{"formula": "reaction in which HO2⁻ in water oxidizes the silicon–silicon bond of the Si model cluster SiH2(OH)-SiH2OH", "case": "3 further explicit waters, etchant at 1 mol/L, multistep oxidation", "xc": "B3LYP-D4/C-PCM", "remark": "this method missed its lab check", "free energy rise between the two structures that determine the ωB97M-V barrier (25 °C) [kJ/mol]": 42.5}
{"formula": "amorphous InGaZnO4 (cooled at 3 K/ps)", "case": "O atom (of a hydroxyl; neighbours Zn at 2.13 Å (which has 5 O), In at 2.21 Å (5 O), In at 2.49 Å (6 O); H at 0.970 Å; 0.97 Å from the defect) at interstitial H (charge +1; as a hydroxyl; nearest metals Zn at 2.4 Å, Zn at 2.5 Å, In at 2.6 Å, In at 2.8 Å and Ga at 3.3 Å)", "xc": "LAK with a full core hole on r2SCAN geometries", "remark": "such values missed their lab check; a learned potential made the glass", "defect-induced shift of the same atom's O K-edge onset [eV]": 2.15, "O K-edge absorption centroid shift relative to the same atom without the defect [eV]": 0.74}
{"formula": "gaseous GeH3(SH)", "case": "name: (sulfanyl)germane", "xc": "B2GP-PLYP-D3(BJ)//ωB97X-D3(BJ)", "remark": "not checked against measurements", "vertical ionization energy [eV]": 9.63, "adiabatic ionization energy (AIE) [eV]": 9.35}
{"formula": "gas-phase reaction Al(CH3CH(CH3)O)Cl2 → AlHCl2 + CH3C(CH3)O", "xc": "RPBE//PBE0-D3(BJ)", "remark": "not checked against measurements", "reaction enthalpy at 298 K [kJ/mol]": 125.7}
{"formula": "H loss from cyclo[CH(CH3)CH2CH2CH2CH2]* to the surface, giving cyclo[C(CH3)CH2CH2CH2CH2]* + H*, on Ir(111)", "xc": "RPBE//rev-vdW-DF2", "remark": "not checked against measurements", "energy of reaction with all species adsorbed separately [eV]": 0.51}
{"formula": "rock-salt MgO with 2 Be for Mg in 16 formula units", "case": "one quasi-random cell, (001) film at -2% biaxial strain, space group P1, pseudocubic axes a ≤ b", "xc": "PBEsol on r2SCAN+rVV10 geometries", "remark": "this method missed its lab check", "optical dielectric constant along the a axis": 3.14, "bb component of the electronic dielectric tensor": 3.17, "high-frequency dielectric constant along c": 3.20}
{"formula": "the aqueous cleavage of the Ge-H bond of GeH(GeH3)(OH)-H (a cluster model of germanium) by OH⁻", "case": "3 further explicit waters, etchant at 1 mol/L, an alternative to the lowest path found, associative path", "xc": "ωB97M-V/SMD//B3LYP-D4", "remark": "this method missed its lab check; ωB97M-V's barriers for Ge and SiGe are far above those from measured etch rates", "ΔG‡ at 25 °C (maximum rise in G from the reactants or any prior minimum) [kJ/mol]": 113.2}
{"formula": "bare Ru(0001) slab", "case": "dicarbonyl(cyclopentadienyl)cobalt adsorbed on a full inhibitor layer of bis(dimethylamino)dimethylsilane (bound by SiMe2(NMe2)2 → SiC6H17N2* + ½ H2; 1.9 per nm²), 1.57 nm² cell", "xc": "optB88-vdW//r2SCAN+rVV10", "remark": "not checked against measurements; it binds more strongly between the inhibitors", "adsorption energy for molecular (undissociated) adsorption, negative if favorable [eV]": -0.66}
{"formula": "wurtzite aluminum nitride", "sg": "P63mc, hexagonal", "case": "As dopant on an Al site (As_Al), charge -2, As relaxed off the site, no free-carrier scattering, 1e20 defects/cm³", "xc": "r2SCAN + T-matrix and Boltzmann transport", "remark": "this method missed its lab check on dopants that give free carriers; the defect's scattering is probably a little low", "mean phonon-defect scattering rate at 2 THz (force-constant perturbation only) [ns⁻¹]": 2.7, "mean phonon-defect scattering rate at 3 THz (force-constant perturbation only) [ns⁻¹]": 31, "mean phonon-defect scattering rate at 4 THz (force-constant perturbation only) [ns⁻¹]": 200, "mean phonon-defect scattering rate at 6 THz (force-constant perturbation only) [ns⁻¹]": 160, "mean phonon-defect scattering rate at 8 THz (force-constant perturbation only) [ns⁻¹]": 190, "mean phonon-defect scattering rate at 12 THz (force-constant perturbation only) [ns⁻¹]": 160}
{"formula": "the aqueous cleavage of the Si-N bond of Si(NH2)2F-NHSiH3 (a cluster model of silicon nitride) by OH⁻", "case": "2 further explicit waters, etchant at 1 mol/L, associative path", "xc": "ωB97M-V/SMD//B3LYP-D4", "remark": "this method missed its lab check", "Gibbs free energy change from the separated reactants to the product complex at 25 °C [kJ/mol]": -33.8}
{"formula": "polar orthorhombic (Pca21) HfO2", "case": "(101) film at +1% biaxial strain, uniform polarization reversal through the tetragonal structure", "xc": "r2SCAN+rVV10", "remark": "not checked against measurements", "energy barrier for polarization reversal [meV per formula unit]": 79.3, "Ps along c (ΔP/2) [μC/cm²]": 51.6, "out-of-plane spontaneous polarization [μC/cm²]": 36.8}
{"formula": "amorphous indium zinc oxide with an atomic In:Zn ratio of 1:1", "case": "O atom (of a hydroxyl; neighbours In at 2.15 Å (which has 6 O), In at 2.23 Å (5 O), In at 2.43 Å (5 O); H at 0.976 Å; 0.98 Å from the defect) at interstitial H (charge -1; as a hydroxyl; nearest metals In at 2.6 Å, In at 2.6 Å, Zn at 2.7 Å, In at 2.7 Å and Zn at 2.7 Å)", "xc": "r2SCAN", "remark": "such values missed their lab check; a learned potential made the glass; the structure isn't a minimum in HSE06; it may ionize in a larger cell; metals trap two of the electrons, and in HSE06 such forms are almost never as stable as charge +1; includes a lasting rearrangement of the glass", "nuclear quadrupole coupling constant C_Q of ¹⁷O [MHz]": -5.63, "quadrupolar asymmetry parameter ηQ": 0.52}
{"formula": "zinc-blende gallium(III) arsenide", "case": "O–vacancy complex (O_As–V_Ga), charge 0, spin 1, about Cs symmetry, nucleus: As with 3 Ga at 2.44 to 2.46 Å, with the most spin, mean of 2 alike", "xc": "HSE06", "⁷⁵As nuclear quadrupole coupling constant [MHz]": 75.1, "electric field gradient asymmetry parameter": 0.28, "site spin magnetisation (Voronoi-cell integration) [electrons]": 0.415, "l = 0 projected spin population in the atom's PAW sphere [electrons]": 0.022, "net p-electron spin within the atom's projector augmented-wave sphere [electrons]": 0.206}
{"formula": "a-InGaZnO (In:Ga:Zn = 2:2:1)", "case": "O atom (bonded to 1 In and 2 Ga at 1.84 to 2.19 Å), defect-free, quenched sample 5", "xc": "HSE06 on r2SCAN geometries", "remark": "such values missed their lab check; a learned potential made the glass", "nuclear quadrupole coupling constant C_Q of ¹⁷O [MHz]": 5.65}
{"formula": "pair of neutral Si and As atoms in vacuum", "case": "lowest electronic state found, classical scattering by the repulsive part of the potential, As striking Si at rest, by laboratory energy", "xc": "scalar-relativistic r2SCAN", "remark": "not checked against measurements", "Sn at 367 eV [eV Å²]": 479, "Sn at 1100 eV [eV Å²]": 826, "Sn at 3668 eV [eV Å²]": 1400, "Sn at 11003 eV [eV Å²]": 1950}
{"formula": "one N atom replacing one O atom in amorphous In-Zn oxide (In:Zn atomic ratio 1:3)", "case": "at an O site originally bonded to Zn at 1.98 Å, Zn at 2.03 Å, Zn at 2.04 Å, In at 2.06 Å", "xc": "HISS", "remark": "a learned potential made the glass; not checked against measurements, and a related check on crystals missed; a single hole may be bound too weakly; one site in one model", "Ec − ε(0/+) [eV]": 0.83, "Ec − ε(-/0) [eV]": 0.96, "ε(0/+) − Ev [eV]": 1.98, "ε(-/0) − Ev [eV]": 1.85}
{"formula": "OH-terminated amorphous SiO2 (4.1 OH nm⁻²)", "case": "reaction Ru(PhEt)(Et-chd) → Ru(PhEt)* + Et-chd (Ru(PhEt)(Et-chd) = (1-ethyl-1,4-cyclohexadiene)(ethylbenzene)ruthenium) at a full inhibitor layer of (dimethylamino)trimethylsilane (bound by SiMe3(NMe2) + H* → SiC3H9* + C2H7N; 2.8 per nm²), less one molecule per cell,, 1.45 nm² cell, gas at 10 Pa", "xc": "transition-state theory on optB88-vdW//r2SCAN+rVV10", "remark": "not checked against measurements; a spectator ligand has slipped on or left its metal; from a constrained structure, not a true saddle; one patch of a glass that a learned potential made; the constraint may raise the top; the slab has a lower form; the top is only rough; with estimated vibrations", "log10 of net reaction events per site per second at 150 °C, disregarding competing reactions": -25.8, "log10 of net reaction events per site per second at 250 °C, disregarding competing reactions": -21.3, "log10 of net reaction events per site per second at 350 °C, disregarding competing reactions": -18.2}
{"formula": "Mo(110) (clean surface)", "case": "C atom (bonded to 2 C and F, and to 2 Mo of the surface) of intact adsorbed hexafluorobutadiene, coverage 0.89 per nm²", "xc": "RPBE ΔSCF on r2SCAN+rVV10 geometries", "remark": "its lab check passed, but had no case like this; at best metastable, as a reacted form is lower", "C 1s core-level binding energy relative to EF (calibrated against one experimental peak) [eV]": 285.85}
{"formula": "gas-phase DEA reaction IrOBr4 + e⁻ → IrOBr3⁻ + Br", "xc": "B2GP-PLYP-D3(BJ)//ωB97X-D3(BJ)", "remark": "not checked against measurements; spin-contaminated", "thermodynamic threshold energy at 0 K [eV]": -2.28}
{"formula": "porous organosilicate glass (SiCOH) with two methyl groups to three Si (modelled as Si27C18O45H54)", "case": "reaction Si-CH3 + HCl → Si-Cl + CH4 of one molecule with one Si-CH3 bond, at one 1.84 Å bond picked for a low transition state, with the attacked Si bonded to O at 1.62, O at 1.62, O at 1.63 and C at 1.84 Å, and the leaving C to 3 H and 1 Si at angles of 111°, 111° and 112° to the bond", "xc": "PBE0-D3(BJ) on r2SCAN+rVV10 geometries", "remark": "not checked against measurements; the glass is a bond-switching model", "ΔE(free molecule + empty glass → pre-reaction complex) [eV]": -0.39}
{"formula": "aqueous YF2(H2O)-OY(OH)2(H2O) + HF reaction (Y–O cleavage, Y2O3 cluster model)", "case": "3 further explicit waters, etchant at 1 mol/L, a path on which the metal first binds the new group", "xc": "LC-ωPBE-D3(BJ)/SMD//B3LYP-D4", "remark": "this method missed its lab check; the metal has fewer neighbors than in many solids, so may react far more easily than its film; the metal may hold too few waters; ωB97M-V's barriers on metals are below measured ones; forms with a further bridge, which can be much lower, were left out", "ΔG‡ at 25 °C (maximum rise in G from the reactants or any prior minimum) [kJ/mol]": 42.4, "per-bond log10 TST rate (rate in s⁻¹) for 1 M etchant at T = 25 °C": 5.4}
{"formula": "gas-phase reaction Fe(PF3)4 → Fe(PF3)3 + PF3", "xc": "a collision-limit estimate on ωB97M(2)//PBE0-D3(BJ)", "remark": "not checked against measurements", "upper limit of log10 k∞ (k∞ in s⁻¹) at 200 °C": -1.1, "upper limit of log10 k∞ (k∞ in s⁻¹) at 300 °C": 2.4, "upper limit of log10 k∞ (k∞ in s⁻¹) at 400 °C": 4.9}
{"formula": "gas-phase dissociative electron attachment e⁻ + SiF3(StBu) → SiF3⁻ + StBu", "xc": "ωB97M-V//ωB97X-D3(BJ)", "remark": "not checked against measurements", "thermodynamic threshold energy at 0 K [eV]": 1.60}
{"formula": "monoclinic HfO2(001) film on an amorphous SiO2 substrate", "case": "Hf atom (bonded to 6 O at 2.02 to 2.32 Å and 1 Hf at 3.73 Å; 2.1 Å from the defect's centre; 1.4 Å into the monoclinic HfO2 from the interface) at an O vacancy (charge 0; 1.8 Å into the monoclinic HfO2 from the interface) in a stack", "xc": "HSE06 ΔSCF", "remark": "atoms' shifts narrowly missed their lab check; one small model of the interface; the frozen core made Hf's shifts 21% too large in test molecules", "ΔEB(Hf 4f) relative to the same atom in the defect-free system [eV]": -0.63}
{"formula": "polar Pca2₁ phase of HfO2 with 18.8 cat.% Er and compensating vacancies on 4.69% of O sites", "case": "stress-free, one quasi-random Hf26Er6O61 cell, single domain, axis 1 the long one and 3 along the polarization as counted from fluorite", "xc": "PBEsol", "remark": "not checked against measurements; the polar phase is strongly distorted; functionals disagree widely", "stress-form piezoelectric constant (e33) [C/m2]": 0.27}
{"formula": "the gas-phase dissociation TaClBr3 → TaBr3 + Cl", "xc": "r2SCAN-D4//ωB97X-D3(BJ)", "remark": "not checked against measurements; a ground state's spin is unsure", "0 K bond dissociation energy [eV]": 4.56}
{"formula": "initially bare TiN(100), after adsorbing 11.2 H per nm²", "case": "removal of one surface atom as NH3(g), 0.71 nm² cell", "xc": "rev-vdW-DF2//r2SCAN+rVV10", "remark": "not checked against measurements; a rebuilt layer, which a real surface needn't reach; an upper bound", "removal energy at the easiest site found, with any ligands taken from the surface [eV]": 1.08}
{"formula": "palladium silicide", "sg": "P-62m, hexagonal", "case": "free-standing (0001) nanofilm (thickness 0.19 nm), 1 atomic layer, both faces Pd/Si-terminated and cut 1.75 Å above the next Pd/Si layer, 300 K, current along [11-20]", "xc": "RPBE on rescaled r2SCAN geometries", "remark": "not checked against measurements", "Sharvin conductance per unit width with EF shifted by -0.2 eV [G₀/nm]": 2.43, "Sharvin conductance per unit width with EF shifted by -0.1 eV [G₀/nm]": 2.64, "Sharvin conductance per unit width with EF shifted by +0.1 eV [G₀/nm]": 3.64, "Sharvin conductance per unit width with EF shifted by +0.2 eV [G₀/nm]": 4.03}
{"formula": "W at the Σ5 (310)[001] symmetric tilt grain boundary in fcc Cu", "case": "substituting for Cu, 4.95 solute atoms per nm²", "xc": "PBEsol + Landauer transport", "remark": "the same calculation in r2SCAN missed its lab check on pure metals' clean boundaries; may not be converged", "additional specific resistance due to the solute [fΩ m²]": 0.804, "RA product [fΩ m²]": 0.955, "⟨R⟩, average electron reflection probability [%]": 52.3, "Landauer conductance divided by cross-sectional area [×10¹⁵ S/m²]": 0.5476}
{"formula": "initially clean rutile TiO2(110) with 3.5 O atoms per nm² each replaced by 2 Br atoms", "case": "reaction O(surface) + Br2(g) → 2 Br(surface) + 1/2 O2(g), 1.15 nm² cell", "xc": "r2SCAN+rVV10", "remark": "not checked against measurements; sensitive to the slab's thickness", "cumulative average reaction energy up to this coverage, starting from zero [eV]": 0.56}
{"formula": "Ti-terminated C49 TiSi2(010) / 8 O atoms per nm² / Si2-terminated C49 TiSi2(010) junction", "case": "listed from the bottom up, close-packed rows parallel", "xc": "r2SCAN", "remark": "this method missed its lab check; an idealized interface; the parted faces rebuild; a lower structure may exist", "W_sep,min [J/m²]": 1.38}
{"formula": "gas-phase reaction between WOCl4 and SiH4 yielding the addition product W(SiH3)(OH)Cl4", "xc": "transition-state theory with Eckart tunneling on CCSD(T)//ωB97X-D3(BJ)", "remark": "not checked against measurements; may be far slower at low pressure; its basis overbinds saddles with such heavy atoms, so the barrier is probably too low", "log10 rate constant (cm3 molecule-1 s-1, 100 °C, high-P limit)": -41.3, "log10 rate constant (cm3 molecule-1 s-1, 200 °C, high-P limit)": -35.5, "log10 rate constant (cm3 molecule-1 s-1, 300 °C, high-P limit)": -31.6, "log10 rate constant (cm3 molecule-1 s-1, 400 °C, high-P limit)": -28.8}